Q: What does PBEsol give for LaMnSi$_3$ in I4mm, no. 107?
A: The lowest optical-branch frequency at the BZ center (negative for an imaginary mode) is 146.7 1/cm.

Q: What does HSE12 give for D03 Fe$_3$Ga in Fm$\bar{3}$m, no. 225 (remark: doubtful)?
A: The lowest optical-branch frequency at the BZ center (negative for an imaginary mode) is 150.2 1/cm.

Task: estimate the r2SCAN result for B3 AlP (+3% biaxial strain parallel to (111), zero out-of-plane strain).
Answer: lowest optical-branch frequency at the BZ center (negative for an imaginary mode) 403.7 1/cm, average ε$_∞$ 7.432, static refractive index n(0) averaged over directions 2.726 and birefringence Δn (n$_e$ − n$_o$) -0.037
Experimentally, unstrained AlP (F-43m) has an electronic permittivity of 7.5 (300 K) and a refractive index of 3.03 (near the band-gap wavelength).

Q: What does HSE06 give for CuAl2-type Ta$_2$Ni in I4/mcm, no. 140 (+3% biaxial strain parallel to (001), zero out-of-plane strain)?
A: The lowest optical-branch frequency at the BZ center (negative for an imaginary mode) is 50.11 1/cm.

Q: What does HSE06 give for Pt in R-3m?
A: The lowest optical-branch frequency at the BZ center (negative for an imaginary mode) is -26.70 1/cm.

Q: What does HSE06 give for BaSrCa$_2$Sb$_2$O in I4mm, no. 107 (-2.4% (001) biaxial strain)?
A: The lowest optical-branch frequency at the BZ center (negative for an imaginary mode) is 64.90 1/cm.

Task: estimate the PBEsol result for HfRuNiAl in F$\bar{4}$3m, no. 216.
Answer: lowest optical-branch frequency at the BZ center (negative for an imaginary mode) 182.3 1/cm

Task: estimate the PET-OMAD-S (machine-learned potential) result for ordered Sc$_{0.5}$In$_{0.25}$Al$_{0.25}$N in P3m1, no. 156.
Answer: lowest optical-branch frequency at the BZ center (negative for an imaginary mode) 76.73 1/cm

Task: estimate the PBEsol result for In2Al2P3As in P3m1.
Answer: lowest optical-branch frequency at the BZ center (negative for an imaginary mode) 41.53 1/cm

Q: What does PBEsol give for AgInSn$_2$ in Pmm2, no. 25?
A: The lowest optical-branch frequency at the BZ center (negative for an imaginary mode) is 31.81 1/cm.

Task: estimate the PET-OMAD-S (machine-learned potential) result for ordered Cs$_{0.5}$Rb$_{1.5}$KAs in P3m1, no. 156.
Answer: lowest optical-branch frequency at the BZ center (negative for an imaginary mode) 42.16 1/cm

Task: estimate the MACE-MPA-0 (machine-learned potential) result for Mg$_2$HgZn$_3$O$_6$ in P3m1, no. 156.
Answer: lowest optical-branch frequency at the BZ center (negative for an imaginary mode) 21.41 1/cm